Simulation summary

HSE03 run on ZnTiGa2 [P4/mmm] finished: DOS near E_F (about ±0.2 eV) = 0.228 states/eV per atom, ⟨v_F⟩ = 8.381 10⁵ m/s
N12 run on ZrTiZn [I4mm] finished: DOS near E_F (about ±0.2 eV) = 1.179 states/eV per atom, ⟨v_F⟩ = 2.457 10⁵ m/s
LDA (VWN) run on VPd2Al [Fm-3m], with the lattice vectors of VNi2Al finished: DOS near E_F (about ±0.2 eV) = 1.011 states/eV per atom, ⟨v_F⟩ = 2.756 10⁵ m/s, max. atomic spin moment m_s = 0.000 μB
r2SCAN+SOC run on Cu3Zn [P6_3/mmc] finished: DOS near E_F (about ±0.2 eV) = 0.257 states/eV per atom
r2SCAN-L run on NbNi4Ga [C2/m], under biaxial strain of -1% in the (010) plane finished: DOS near E_F (about ±0.2 eV) = 0.635 states/eV per atom
DFT-LDA run on PdNiGaAl [P4mm] finished: DOS near E_F (about ±0.2 eV) = 0.358 states/eV per atom, ⟨v_F⟩ = 7.740 10⁵ m/s
DFT (PBEsol) run on LaZnSi [P63/mmc] finished: DOS near E_F (about ±0.2 eV) = 0.765 states/eV per atom, G_VRH = 61.69 GPa, E_VRH = 148.7 GPa, C11 = 182.6 GPa, C12 = 44.29 GPa, C13 = 48.04 GPa
r2SCAN-L run on SrPd2In [P6_3/mmc] finished: DOS near E_F (about ±0.2 eV) = 0.478 states/eV per atom
r2SCAN meta-GGA run on Ag2CuSiTe4 [I-42m], ε_[001] = +2%, uniaxial finished: DOS near E_F (about ±0.2 eV) = 0.468 states/eV per atom, strain energy per atom = 1.056 meV atom⁻¹, uniaxial stress (tension positive) = 0.682 GPa
r2SCAN meta-GGA run on SrPbFeBiO6 [F-43m] (remark: not the ground state; doubtful: the run may have ended in a false, metastable or unconverged electronic or spin state) finished: DOS near E_F (about ±0.2 eV) = 0.113 states/eV per atom, spin polarisation of the electronic states near the Fermi level = 44.04 %, max. atomic spin moment m_s = 2.830 μB
WC run on SrAgZnGa [R3m] finished: DOS near E_F (about ±0.2 eV) = 0.521 states/eV per atom, ⟨v_F⟩ = 5.457 10⁵ m/s
WC run on inverse Heusler Ti2CoAl finished: DOS near E_F (about ±0.2 eV) = 1.024 states/eV per atom, ⟨v_F⟩ = 1.445 10⁵ m/s, spin polarisation of the electronic states near the Fermi level = 99.10 %, max. atomic spin moment m_s = 0.930 μB
DFT (PBEsol) run on Ti2W3 [R-3m], under biaxial strain of +3% in the (0001) plane finished: DOS near E_F (about ±0.2 eV) = 1.184 states/eV per atom, strain energy per atom = 28.11 meV atom⁻¹, mean in-plane normal stress in the tension-positive convention = 9.141 GPa
HISS+SOC run on HfPt2Si2 [I4/mmm] finished: DOS near E_F (about ±0.2 eV) = 0.387 states/eV per atom
DFT (PBEsol) run on Pb2Ge3 [Imma] finished: DOS near E_F (about ±0.2 eV) = 0.209 states/eV per atom, G_VRH = 18.76 GPa, E_VRH = 49.39 GPa, Poisson's ratio ν_H in the Hill approximation = 0.316, polycrystalline longitudinal sound velocity = 3.144 km/s, transverse sound velocity v_t of the polycrystalline aggregate = 1.630 km/s
WC run on CaPt3P [I4mm] finished: DOS near E_F (about ±0.2 eV) = 0.589 states/eV per atom